Relaxed structures from a DFT study of these cases:
- an As dangling bond (backed by two Ga and one In) with added OH near the interface of Al2O3 on In0.5Ga0.5As(110)
- an As dangling bond (backed by two Ga and one In) near the interface of Al2O3 on In0.5Ga0.5As(110)

They can include metastable forms and reference structures, such as a clean host or a free molecule. Learned potentials proposed many of the starting structures, and made any amorphous part.

A periodic cell (Al60As54Ga30H4In24O91), relaxed in HSE06:
263
Lattice="11.849 0 0 0 12.4576 0 0.4713 -0.3127 30.4117" pbc="T T T"
As 1.661 4.133 0.163
As 1.637 8.227 0.204
As 7.37 8.258 0.195
As 1.647 12.442 0.318
As 7.816 4.13 0.434
Ga 3.111 6.191 0.503
Ga 9.081 1.901 0.647
Ga 8.907 6.447 0.664
Ga 8.96 10.02 0.73
Ga 2.737 10.297 0.84
As 7.759 12.274 0.834
Ga 2.775 2.103 0.884
H 8.582 12.285 2.109
In 0.241 4.128 2.371
In 6.136 4.163 2.516
In 0.29 8.213 2.453
In 6.079 8.21 2.483
In 0.188 12.362 2.502
As 10.504 2.031 2.632
As 4.481 2.116 2.64
As 4.46 6.164 2.596
As 10.453 6.194 2.566
As 10.474 10.242 2.646
As 4.427 10.256 2.619
In 5.862 12.396 2.706
As 1.709 4.116 4.59
As 7.678 4.103 4.64
Ga 9.055 6.183 4.646
As 1.755 8.215 4.634
As 7.652 8.24 4.598
As 1.744 12.398 4.633
Ga 9.022 2.017 4.657
Ga 3.085 2.053 4.709
Ga 3.146 6.151 4.673
Ga 3.088 10.305 4.703
Ga 9.018 10.313 4.663
As 7.621 12.398 4.677
In 0.145 -0.05 6.705
As 10.388 2.015 6.731
In 0.134 4.094 6.683
In 6.088 4.094 6.742
As 4.485 6.158 6.745
As 10.391 6.168 6.734
In 0.133 8.242 6.688
In 6.078 8.235 6.701
As 4.488 10.318 6.734
As 10.396 10.33 6.717
In 6.066 -0.048 6.785
As 4.47 2.03 6.771
As 1.729 -0.051 8.793
As 7.664 -0.048 8.849
Ga 3.087 2.036 8.838
Ga 9.035 2.024 8.823
As 1.708 4.1 8.79
As 7.662 4.091 8.847
Ga 3.089 6.169 8.786
Ga 9.034 6.168 8.822
As 1.718 8.248 8.777
As 7.676 8.246 8.782
Ga 3.094 10.322 8.776
Ga 9.031 10.333 8.784
As 4.481 6.162 10.83
As 4.503 10.317 10.799
In 6.048 -0.033 10.918
In 11.99 -0.048 10.877
As 4.454 2.03 10.924
As 10.384 2.028 10.911
In 6.073 4.089 10.948
In 11.993 4.09 10.899
As 10.394 6.167 10.91
In 6.073 8.231 10.853
In 11.986 8.256 10.871
As 10.381 10.333 10.851
As 1.79 -0.091 12.921
Ga 3.123 6.18 12.879
As 1.759 8.26 12.923
Ga 3.183 10.316 12.867
Ga 8.925 10.355 12.854
As 7.596 -0.011 13.022
Ga 3.127 2.014 13.033
Ga 8.996 2.026 12.988
As 1.774 4.101 12.959
Ga 9.003 6.172 12.98
As 7.623 8.231 12.961
As 7.614 4.107 13.097
In 11.903 -0.148 14.859
As 10.532 2.026 14.946
As 10.267 10.297 14.87
As 4.596 10.402 14.887
In 12.063 4.114 15.048
As 4.384 6.187 14.996
As 10.423 6.16 15.027
In 6.017 8.226 15.047
In 11.938 8.322 14.955
As 4.447 2.007 15.187
In 5.972 4.102 15.219
In 6.236 0.019 15.305
Ga 2.611 6.473 16.702
Ga 3.03 10.327 16.745
As 1.622 -0.075 16.931
Ga 8.923 10.294 16.944
As 8.018 3.818 16.988
Ga 2.796 2.058 17.061
Ga 9.039 6.073 17.081
As 1.381 8.509 17.149
As 7.573 8.099 17.184
Ga 9.739 1.725 17.271
As 1.492 4.285 17.325
As 7.833 0.05 17.427
H 3.992 10.438 17.999
O 3.575 6.641 18.334
O 10.326 10.016 18.291
O 10.845 2.84 18.451
H 7.436 2.43 18.76
O 3.369 1.474 18.919
O 7.568 3.386 18.856
O 9.97 5.573 18.869
O 10.484 0.512 18.995
O 4.943 4.053 19.071
Al 11.341 4.463 19.107
Al 10.975 11.365 19.214
Al 2.093 0.151 19.302
Al 3.799 5.285 19.412
Al 3.848 7.849 19.579
Al 7.033 8.451 19.628
O 5.147 9.029 19.573
Al 9.733 9.133 19.729
O 8.037 9.89 19.678
O 0.777 11.195 19.744
O 8.771 7.69 19.876
Al 11.162 1.845 19.964
Al 4.019 2.705 20.022
O 6.24 11.561 20.071
Al 6.349 3.973 20.179
O 2.765 4.096 20.237
O 3.181 11.273 20.247
O 1.082 1.365 20.281
Al 8.979 6.055 20.265
O 2.277 8.367 20.341
Al 4.832 10.603 20.339
O 5.825 2.269 20.442
O 0.683 5.704 20.402
O 7.315 5.467 20.504
O 4.5 6.51 20.523
Al 1.865 10.106 20.532
O 10.923 3.613 20.738
O 11.283 8.559 20.66
Al 6.254 0.663 20.781
O 10.06 10.76 20.762
Al 8.053 11.206 20.766
Al 0.772 7.398 20.893
O 7.997 0.535 21.107
O 6.679 7.949 21.378
Al 1.639 4.619 21.487
Al 5.947 6.278 21.555
O 10.636 1.186 21.67
O 3.507 2.142 21.693
Al 1.827 1.791 21.806
O 5.458 4.47 21.812
O 9.812 5.937 21.875
Al 11.172 9.955 21.971
O 5.186 0.379 22.089
O 4.955 10.17 22.109
Al 8.982 1.408 22.223
Al 10.19 4.202 22.243
O 1.179 9.962 22.153
O 7.733 10.482 22.392
O 1.105 3.211 22.518
Al 6.437 9.241 22.539
O 8.73 3.139 22.606
O 2.616 5.432 22.698
O 0.562 7.069 22.701
O 1.385 0.507 22.966
Al 4.802 1.961 22.977
Al 10.626 7.15 23.005
Al 11.437 0.424 23.05
O 5.205 6.554 23.141
Al 4.336 4.993 23.241
O 10.419 8.878 23.174
O 11.026 11.24 23.294
Al 4.732 11.582 23.253
O 8.923 0.429 23.699
O 11.108 4.391 23.722
Al 1.954 9.651 23.713
O 2.888 8.173 23.806
O 6.434 1.949 23.871
Al 1.972 6.605 23.909
Al 7.937 11.38 23.95
O 4.275 3.414 24.018
Al 7.572 3.289 24.1
O 3.186 10.892 24.133
O 4.073 0.736 24.175
O 6.129 8.705 24.165
O 6.237 11.674 24.189
Al 0.443 2.996 24.291
O 11.152 1.565 24.355
Al 4.525 7.612 24.371
Al 2.327 0.572 24.484
O 10.12 6.718 24.625
Al 10.709 10.035 24.591
O 6.919 4.74 24.656
O 2.046 2.246 24.948
O 3.582 6.024 24.885
O 0.685 9.675 24.906
O 8.86 10.274 24.947
Al 9.48 1.275 25.217
Al 5.978 0.663 25.259
O 8.793 2.908 25.344
Al 11.224 5.339 25.258
O 0.9 6.391 25.38
Al 3.689 2.792 25.552
O 12.073 3.839 25.85
O 7.704 0.459 25.943
Al 6.537 8.49 25.884
O 2.032 -0.196 26.033
Al 3.304 11.035 25.97
O 7.514 6.999 26.069
O 4.807 8.156 26.096
Al 9.261 7.025 26.153
O 5.006 1.808 26.331
Al 6.836 5.298 26.283
O 4.912 11.469 26.298
O 10.764 10.308 26.367
Al 3.77 5.613 26.612
O 2.983 3.987 26.715
O 10.187 5.644 26.753
O 2.509 9.71 26.812
Al 0.644 9.94 26.761
Al 8.972 10.09 26.771
O 10.071 1.408 26.864
O 7.124 9.808 26.896
Al 8.964 3.041 27.145
O 5.356 5.434 27.063
Al 1.173 6.811 27.128
Al 1.315 3.664 27.231
O 9.439 8.364 27.278
O 2.889 6.96 27.418
O 7.712 4.294 27.484
Al 3.731 8.559 27.483
O 12.142 8.268 27.576
Al 7.908 0.331 27.707
Al 5.747 10.724 27.666
Al 1.746 0.32 27.811
O 0.932 1.976 27.81
O 0.736 5.262 27.937
O 0.49 11.455 27.952
O 9.062 11.458 27.964
Al 4.949 1.201 28.07
O 3.381 0.543 28.234
Al 11.071 1.85 28.224
O 6.273 -0.135 28.28
O 8.032 1.975 28.264
O 10.388 3.499 28.3
Al 10.85 5.199 28.336
O 4.736 9.565 28.449
Al 10.656 8.245 28.609
Al 10.712 11.474 28.767
Al 6.943 3.3 28.854
O 5.425 2.548 29.026
O 10.507 6.594 29.339
O 10.689 0.702 29.485
O 10.576 9.806 29.477
H 4.659 5.887 29.767

A periodic cell (Al60As54Ga30H4In24O91, charge -1, net moment 1 μB), relaxed in HSE06:
263
Lattice="11.849 0 0 0 12.4576 0 0.4713 -0.3127 30.4117" pbc="T T T"
As 1.677 4.148 0.153
As 1.649 8.234 0.192
As 7.366 8.264 0.185
As 1.669 -0.001 0.284
As 7.807 4.128 0.433
Ga 3.125 6.202 0.505
Ga 9.086 1.904 0.606
Ga 8.904 6.45 0.64
Ga 8.958 10.03 0.706
Ga 2.754 10.309 0.804
As 7.762 12.281 0.816
Ga 2.805 2.119 0.85
H 8.584 12.294 2.091
In 0.253 4.133 2.354
In 0.296 8.222 2.433
In 6.143 4.169 2.515
As 10.46 6.199 2.54
In 6.085 8.217 2.476
In 0.21 12.372 2.47
As 10.513 2.034 2.596
As 4.489 2.122 2.628
As 4.469 6.171 2.6
As 4.435 10.265 2.598
As 10.483 10.254 2.617
In 5.871 12.403 2.692
Ga 9.04 2.021 4.63
As 1.714 4.123 4.578
As 7.696 4.109 4.623
Ga 9.07 6.191 4.624
As 1.759 8.223 4.619
As 7.666 8.248 4.584
Ga 9.033 10.322 4.641
As 1.749 12.403 4.615
Ga 3.09 2.058 4.694
Ga 3.151 6.16 4.669
Ga 3.096 10.312 4.681
As 7.632 12.405 4.66
In 0.155 -0.045 6.694
As 10.398 2.019 6.71
In 0.144 4.099 6.675
In 6.096 4.098 6.714
As 4.495 6.165 6.733
As 10.402 6.176 6.714
In 6.09 8.241 6.687
In 0.143 8.252 6.678
As 4.498 10.325 6.711
As 10.403 10.337 6.7
In 6.077 -0.042 6.77
As 4.478 2.034 6.753
As 1.739 -0.048 8.78
As 7.672 -0.044 8.836
Ga 3.1 2.037 8.828
Ga 9.046 2.027 8.805
As 1.721 4.103 8.777
As 7.675 4.097 8.805
Ga 3.097 6.178 8.775
Ga 9.044 6.177 8.803
As 1.728 8.257 8.763
As 7.678 8.253 8.773
Ga 3.108 10.328 8.758
Ga 9.041 10.337 8.774
As 4.482 6.171 10.816
As 4.501 10.329 10.787
As 10.395 10.336 10.835
In 6.062 -0.03 10.916
In 12.003 -0.044 10.873
As 4.461 2.031 10.911
As 10.398 2.029 10.889
In 6.074 4.097 10.892
In 12.006 4.093 10.89
As 10.412 6.173 10.881
In 6.078 8.241 10.853
In 12.002 8.261 10.867
As 1.763 -0.072 12.943
Ga 3.129 6.176 12.877
As 7.643 8.231 12.946
As 1.769 8.262 12.92
Ga 3.17 10.329 12.856
Ga 8.955 10.349 12.855
As 7.616 -0.017 13.012
Ga 3.133 2.014 13.032
Ga 8.997 2.032 12.963
As 1.773 4.096 12.956
As 7.634 4.115 12.997
Ga 9.035 6.175 12.963
As 4.618 10.395 14.836
In 11.868 -0.093 14.907
As 10.3 10.298 14.874
As 10.449 2.078 14.988
As 4.419 6.158 14.966
As 10.457 6.183 15.008
In 6.031 8.214 15.037
In 11.985 8.329 14.989
In 6.057 4.095 15.136
In 12.061 4.112 15.058
As 4.475 2.025 15.161
In 6.234 0.017 15.293
Ga 2.688 6.404 16.728
Ga 3.103 10.325 16.731
As 1.671 -0.092 16.914
Ga 8.907 10.272 16.924
As 7.879 3.854 17.022
Ga 9.016 6.01 17.027
Ga 2.836 2.04 17.063
As 7.583 8.074 17.157
As 1.49 8.477 17.16
Ga 9.626 1.739 17.325
As 1.514 4.249 17.321
As 7.792 -0.004 17.426
H 4.103 10.483 17.941
O 3.711 6.524 18.331
O 10.328 10.012 18.264
O 10.803 2.861 18.44
O 10.008 5.588 18.831
O 3.391 1.449 18.93
O 10.451 0.519 18.96
Al 11.352 4.468 19.116
O 5.225 3.921 19.246
Al 10.947 11.372 19.196
Al 2.082 0.132 19.304
Al 4.073 5.197 19.417
H 8.158 2.391 19.57
Al 3.867 7.756 19.593
Al 7.04 8.424 19.614
O 5.137 8.964 19.576
O 8.038 9.868 19.646
Al 9.743 9.114 19.697
O 0.752 11.183 19.718
O 8.781 7.673 19.824
Al 11.116 1.872 19.939
Al 4.04 2.642 20.079
O 6.183 11.486 20.061
O 1.027 1.355 20.238
O 2.914 4.108 20.21
Al 9.001 6.039 20.227
O 3.154 11.2 20.208
O 2.295 8.313 20.335
O 8.15 2.836 20.428
O 0.759 5.681 20.39
Al 4.795 10.522 20.368
Al 6.535 3.811 20.546
O 7.354 5.455 20.508
O 4.595 6.459 20.543
Al 1.828 10.053 20.483
O 11.302 8.549 20.636
O 10.95 3.661 20.735
O 10.05 10.744 20.735
O 5.687 2.195 20.814
Al 8.033 11.145 20.774
Al 6.159 0.543 20.856
Al 0.783 7.367 20.886
O 7.88 0.396 21.199
O 6.74 7.943 21.383
Al 1.758 4.615 21.461
O 10.503 1.286 21.594
Al 6.028 6.278 21.586
O 3.371 2.071 21.688
Al 1.694 1.764 21.8
O 9.841 5.982 21.846
Al 8.791 1.682 21.947
O 5.654 4.49 22.012
Al 11.166 9.966 21.952
O 4.998 0.232 22.078
O 1.168 9.944 22.125
O 4.939 10.074 22.138
Al 10.201 4.252 22.242
O 7.741 10.437 22.4
O 1.1 3.251 22.486
Al 6.456 9.206 22.56
O 2.693 5.434 22.706
O 0.581 7.072 22.696
O 8.731 3.299 22.774
Al 4.738 1.908 22.882
O 1.201 0.533 22.976
Al 11.168 0.497 23.035
Al 10.641 7.163 22.994
O 5.217 6.623 23.134
O 10.42 8.888 23.161
O 10.975 11.26 23.256
Al 4.693 11.489 23.292
Al 4.448 5.011 23.365
O 8.938 0.55 23.587
O 11.146 4.467 23.701
Al 1.921 9.625 23.69
O 6.391 1.953 23.794
O 2.875 8.162 23.836
Al 1.989 6.584 23.887
Al 7.959 11.478 23.873
O 4.216 3.369 23.958
Al 7.459 3.36 24.115
O 3.147 10.863 24.119
O 4.006 0.75 24.197
O 6.143 8.718 24.197
O 6.238 11.704 24.152
O 11.078 1.674 24.337
Al 0.424 3.037 24.256
Al 2.232 0.582 24.435
Al 4.528 7.64 24.378
O 10.104 6.74 24.616
Al 10.683 10.071 24.566
O 6.639 4.708 24.76
O 1.984 2.251 24.944
O 3.648 6.009 24.908
O 0.657 9.69 24.886
O 8.852 10.371 24.922
Al 9.404 1.396 25.142
Al 5.965 0.714 25.182
Al 11.224 5.368 25.247
O 8.676 3.004 25.383
O 0.915 6.396 25.368
Al 3.661 2.739 25.487
O 12.048 3.861 25.836
O 7.681 0.52 25.88
Al 6.525 8.488 25.905
Al 3.253 11.044 25.947
O 1.968 -0.202 25.992
O 7.49 6.981 26.076
Al 9.239 7.029 26.139
O 4.793 8.174 26.108
O 5.013 1.821 26.304
O 4.872 11.421 26.259
Al 6.753 5.318 26.373
O 10.745 10.306 26.356
Al 3.767 5.604 26.643
O 2.99 3.967 26.681
O 10.182 5.664 26.744
Al 0.621 9.943 26.738
Al 8.95 10.12 26.733
O 10.006 1.464 26.818
O 2.478 9.717 26.812
O 7.114 9.814 26.896
Al 1.164 6.816 27.115
Al 8.909 3.074 27.161
Al 1.314 3.663 27.181
O 5.32 5.516 27.229
O 9.406 8.38 27.25
O 2.871 6.969 27.414
O 7.666 4.325 27.544
Al 3.71 8.572 27.483
Al 7.884 0.36 27.641
O 12.119 8.268 27.559
Al 5.717 10.727 27.635
Al 1.71 0.333 27.758
O 0.9 1.988 27.78
O 0.735 5.258 27.922
O 0.464 11.469 27.936
O 9.037 11.49 27.922
Al 4.927 1.203 28.027
O 6.251 -0.125 28.221
O 3.35 0.55 28.167
Al 11.033 1.872 28.167
O 7.986 1.984 28.265
O 10.352 3.518 28.301
Al 10.848 5.207 28.317
O 4.715 9.578 28.456
Al 10.626 8.255 28.575
Al 10.681 11.489 28.725
Al 6.897 3.294 28.879
O 5.381 2.527 29.036
O 10.495 6.604 29.32
O 10.662 0.724 29.439
O 10.547 9.82 29.444
H 4.693 5.901 29.794

A periodic cell (Al60As54Ga30H4In24O91, charge -2), relaxed in HSE06:
263
Lattice="11.849 0 0 0 12.4576 0 0.4713 -0.3127 30.4117" pbc="T T T"
As 1.687 4.141 0.152
As 1.658 8.225 0.192
As 7.377 8.259 0.184
As 1.679 12.447 0.282
As 7.81 4.122 0.436
Ga 3.135 6.194 0.504
Ga 9.094 1.895 0.601
Ga 8.912 6.442 0.636
Ga 8.969 10.026 0.702
Ga 2.817 2.11 0.841
Ga 2.767 10.3 0.796
As 7.77 12.274 0.815
H 8.592 12.288 2.091
In 0.265 4.128 2.353
In 0.306 8.216 2.433
In 6.151 4.165 2.52
As 10.469 6.194 2.535
In 6.097 8.214 2.477
In 0.224 12.367 2.47
As 10.524 2.029 2.587
As 4.499 2.117 2.623
As 4.479 6.169 2.599
As 4.445 10.26 2.592
As 10.493 10.251 2.614
In 5.881 12.398 2.693
Ga 9.05 2.02 4.621
As 1.725 4.122 4.576
As 7.704 4.108 4.625
Ga 9.081 6.189 4.623
As 1.767 8.222 4.618
As 7.676 8.247 4.583
Ga 9.044 10.321 4.64
As 1.76 12.402 4.615
Ga 3.102 2.057 4.692
Ga 3.162 6.16 4.669
Ga 3.106 10.31 4.678
As 7.642 12.405 4.658
In 0.166 -0.044 6.697
As 4.487 2.037 6.749
As 10.409 2.021 6.692
In 0.155 4.102 6.675
In 6.106 4.101 6.722
As 4.504 6.169 6.731
As 10.41 6.178 6.71
In 6.101 8.244 6.691
In 0.152 8.253 6.682
As 4.506 10.326 6.705
As 10.413 10.34 6.697
In 6.086 -0.041 6.772
As 1.747 -0.044 8.781
As 7.68 -0.039 8.832
Ga 3.109 2.042 8.83
Ga 9.055 2.033 8.786
As 1.731 4.11 8.772
As 7.679 4.102 8.811
Ga 3.107 6.185 8.779
Ga 9.053 6.181 8.805
As 1.735 8.263 8.764
As 7.689 8.259 8.772
Ga 3.118 10.334 8.759
Ga 9.053 10.344 8.777
As 4.494 6.183 10.812
As 4.508 10.338 10.783
As 10.402 10.344 10.837
In 6.072 -0.023 10.923
In 12.013 -0.037 10.883
As 4.468 2.038 10.907
As 10.408 2.036 10.851
In 6.08 4.105 10.911
In 12.013 4.103 10.889
As 10.416 6.182 10.878
In 6.089 8.253 10.859
In 12.01 8.267 10.877
Ga 9.005 2.061 12.919
As 1.796 4.114 12.937
Ga 3.156 6.188 12.889
As 1.781 8.269 12.923
Ga 3.17 10.346 12.859
Ga 8.948 10.37 12.86
As 1.763 -0.061 12.953
As 7.617 0.007 13.016
Ga 3.144 2.022 13.04
As 7.627 4.127 13.012
Ga 9.03 6.181 12.964
As 7.643 8.244 12.952
As 4.627 10.41 14.827
In 11.85 -0.08 14.923
As 10.483 2.098 14.883
As 10.296 10.308 14.873
In 12.064 4.142 15.021
As 4.446 6.13 14.975
As 10.441 6.195 15.006
In 11.972 8.334 14.983
In 6.02 8.219 15.052
As 4.488 2.047 15.159
In 6.141 4.08 15.234
In 6.241 0.032 15.331
Ga 2.687 6.407 16.711
Ga 3.099 10.332 16.714
As 1.667 -0.09 16.904
Ga 8.909 10.328 16.939
Ga 8.971 5.976 17.012
Ga 2.832 2.041 17.051
Ga 9.373 2.163 17.081
As 7.599 8.109 17.142
As 1.492 8.481 17.142
As 7.675 3.972 17.34
As 1.496 4.247 17.301
As 7.863 0.102 17.405
H 4.091 10.489 17.932
O 3.67 6.528 18.34
O 10.326 10.001 18.277
O 10.734 2.843 18.394
O 10.016 5.599 18.825
O 3.369 1.448 18.918
O 10.382 0.46 19.105
Al 11.314 4.43 19.061
O 5.135 3.928 19.25
Al 10.94 11.355 19.225
Al 2.062 0.134 19.294
Al 3.995 5.2 19.436
H 8.225 2.433 19.589
Al 3.853 7.764 19.591
Al 7.032 8.424 19.6
O 5.124 8.969 19.569
O 8.03 9.868 19.642
Al 9.734 9.1 19.701
O 0.756 11.167 19.716
O 8.764 7.665 19.833
Al 11.072 1.842 19.901
O 6.188 11.489 20.045
Al 4.016 2.641 20.07
O 1.011 1.353 20.221
O 2.853 4.086 20.22
Al 8.991 6.026 20.213
O 3.157 11.213 20.214
O 2.29 8.327 20.34
O 0.765 5.704 20.407
Al 4.798 10.532 20.357
O 8.159 2.829 20.468
Al 6.521 3.812 20.466
O 7.341 5.456 20.523
Al 1.838 10.064 20.494
O 4.554 6.461 20.553
O 10.964 3.659 20.7
O 11.29 8.532 20.655
Al 6.178 0.548 20.831
O 5.685 2.19 20.762
O 10.035 10.7 20.764
Al 8.057 11.142 20.776
Al 0.785 7.375 20.896
O 7.885 0.383 21.228
O 6.713 7.939 21.37
Al 1.714 4.613 21.464
O 10.515 1.331 21.636
Al 6.01 6.264 21.571
O 3.367 2.054 21.684
Al 1.681 1.758 21.78
O 9.84 5.969 21.838
Al 8.795 1.69 21.942
O 5.615 4.472 21.974
Al 11.161 9.946 21.963
O 5.036 0.246 22.081
O 1.164 9.941 22.13
O 4.939 10.088 22.135
Al 10.215 4.237 22.218
O 7.736 10.425 22.401
O 1.091 3.236 22.493
Al 6.445 9.201 22.548
O 2.668 5.421 22.71
O 0.577 7.081 22.713
O 8.754 3.297 22.793
Al 4.747 1.915 22.865
O 1.202 0.529 22.971
Al 11.166 0.495 23.043
Al 10.633 7.153 22.985
O 5.212 6.601 23.133
O 10.417 8.878 23.182
Al 4.417 4.998 23.321
O 10.977 11.254 23.263
Al 4.704 11.503 23.288
O 8.944 0.538 23.607
O 11.152 4.46 23.691
Al 1.922 9.622 23.689
O 6.404 1.968 23.792
O 2.875 8.159 23.837
Al 1.98 6.583 23.889
Al 7.963 11.468 23.862
O 4.221 3.368 23.955
Al 7.489 3.366 24.115
O 3.147 10.865 24.111
O 4.012 0.752 24.188
O 6.135 8.707 24.189
O 6.244 11.709 24.169
Al 0.423 3.025 24.252
Al 2.238 0.578 24.423
O 11.092 1.653 24.366
Al 4.526 7.623 24.374
O 10.097 6.724 24.61
Al 10.683 10.069 24.572
O 6.678 4.711 24.765
O 1.987 2.244 24.95
O 3.635 6.005 24.904
O 0.661 9.69 24.893
O 8.85 10.368 24.93
Al 5.996 0.744 25.164
Al 9.415 1.387 25.151
Al 11.219 5.359 25.236
O 8.692 2.997 25.395
O 0.909 6.39 25.372
Al 3.665 2.73 25.478
O 12.045 3.855 25.831
O 7.681 0.534 25.896
Al 6.523 8.484 25.896
Al 3.247 11.026 25.936
O 1.973 -0.207 25.985
O 7.489 6.98 26.083
Al 9.238 7.021 26.133
O 4.794 8.161 26.106
O 5.018 1.812 26.3
O 4.858 11.382 26.274
Al 6.76 5.311 26.376
O 10.745 10.299 26.367
Al 3.769 5.596 26.632
O 2.995 3.958 26.677
O 10.183 5.658 26.743
Al 0.624 9.933 26.74
Al 8.946 10.111 26.735
O 10.005 1.448 26.834
O 2.477 9.705 26.815
O 7.112 9.801 26.9
Al 1.165 6.805 27.113
Al 8.909 3.061 27.17
Al 1.317 3.654 27.166
O 5.32 5.502 27.223
O 9.409 8.37 27.248
O 2.872 6.957 27.416
Al 3.713 8.561 27.481
Al 7.88 0.352 27.649
O 7.666 4.314 27.553
O 12.123 8.257 27.561
Al 5.712 10.709 27.643
Al 1.714 0.331 27.741
O 0.903 1.984 27.778
O 0.74 5.245 27.921
O 0.47 11.465 27.933
O 9.033 11.48 27.927
Al 4.928 1.192 28.02
O 6.247 -0.14 28.226
O 3.347 0.556 28.169
Al 11.039 1.865 28.171
O 7.989 1.974 28.282
O 10.354 3.51 28.308
Al 10.852 5.198 28.311
O 4.718 9.554 28.471
Al 10.627 8.246 28.571
Al 10.684 11.481 28.714
Al 6.896 3.285 28.885
O 5.382 2.513 29.037
O 10.5 6.594 29.318
O 10.67 0.714 29.441
O 10.553 9.812 29.439
H 4.703 5.892 29.794
